At the ωB97M-V/SMD//B3LYP-D4 level, the third transition state in the aqueous cleavage of the Zr-O bond of ZrF3-OSi(OH)3 (a cluster model of a silicate of Zr) by HF with H3O⁺ (3 further explicit waters, etchant at 1 mol/L, its parts already together, a path on which the metal first binds the new group; at this point: H transfer) shows a WBI(Zr–O_leaving) of 0.40, an intrinsic atomic orbital partial charge on the central zirconium atom of 1.92 e and a net atomic charge of the leaving O from IAO population analysis of -0.94 e.
At the ωB97M-V/SMD//B3LYP-D4 level, the second transition state in the aqueous cleavage of the Zr-O bond of Zr(OH)3-OZr(OH)3 (a cluster model of ZrO2) by HO2⁻ (keeping its O-O bond) (3 further explicit waters, etchant at 1 mol/L, a path on which the metal first binds the new group; at this point: H transfer) shows a WBI(Zr–O_leaving) of 0.42.
According to ωB97M-V/SMD//B3LYP-D4, the first intermediate along the aqueous pathway in which H2O2, its O-O bond kept, cleaves the Zr-O bond of Zr(OH)3-OZr(OH)3 (ZrO2 cluster) (3 further explicit waters, etchant at 1 mol/L, a path on which the metal first binds the new group; at this point: with the bond whole and a new group other than water on the metal) has a WBI(Zr–O_leaving) of 0.41.